Calculated properties

ordered WSe1.5S0.5 in Cm, No. 8, atomically thin sheet, thickness 1 layer; SevenNet-0+D3(BJ) (machine-learned potential); cleaving energy 0.53 J m⁻²
ordered In0.5Ga0.5S in P6_3mc, No. 186, atomically thin sheet, thickness 1 layer; PBE+D3(BJ); cleaving energy 0.30 J m⁻²
SSeW in P-3m1, No. 164, atomically thin sheet, thickness 1 layer; r2SCAN+D3(BJ); cleaving energy 0.46 J m⁻²
ZrTiSe4 in P2/m, sheet, 2 layers; PBE+D3(BJ); cleaving energy 0.53 J m⁻²
InScTe3 in Cm, No. 8, atomically thin sheet, 3 monolayers; SevenNet-l3i5+D3(BJ) (machine-learned potential); cleaving energy 0.44 J m⁻²
SSe3SnTi in Cm, No. 8, atomically thin sheet, 3 monolayers; PBE+D3(BJ); cleaving energy 0.38 J m⁻²
ordered GeS0.5Se0.5 in Pmc2_1, No. 26, atomically thin sheet, 3 monolayers; rVV10; cleaving energy 0.52 J m⁻²
Hf2S6Ti in C2/m, No. 12, atomically thin sheet, 2 monolayers; PET-MAD-S 1.6+D3(BJ) (machine-learned potential); cleaving energy 0.41 J m⁻²